formula; space group; system; method; result
HfCr9; P4/mmm; double counting: fixed, bands: r2scan, kelvin: 600; r2SCAN+DMFT at 600 K with a fixed double counting, paramagnetic; "paramagnetic DMFT band gap 0.0 eV; correlation-induced mass enhancement calculated with DMFT 1.27; Sommerfeld coefficient γ per formula unit from DMFT 14.7 mJ/(mol K²); maximum single-axis long-lived local moment of the paramagnetic phase from DMFT 0.27 μB; largest DMFT instantaneous on-site magnetic moment (z component) 1.99 μB"
B13O6S9; P3; -; HSE06; theoretical E_g (direct) 4.03 eV
rhombohedral RhGaFe2Mn7Mg11Ge8O40; R3m; -; r2SCAN+U; theoretical E_gap 1.54 eV
BaCd2(AsO4)2; R-3; -; r2SCAN; "calculated density 5.82 g/cm^3; formation energy with respect to competing phases 6 meV/atom; E_coh per atom 4.30 eV per atom"
Zr2ON2; Immm; -; r2SCAN; volume per atom 14.0 Å³/atom
hexagonal SnFe2Ge; P6mm; -; r2SCAN; "calculated density 7.58 g/cm^3; formation energy with respect to competing phases 111 meV/atom; E_coh per atom 4.06 eV per atom; electronic DOS g(E_F) 0.49 per eV per atom"
LiNiOF; Pmc21; (010) surface; r2SCAN+U; surface energy per unit area 0.84 J m-2
hexagonal TlPd3; P63/mmc; -; r2SCAN; bulk modulus B 146 GPa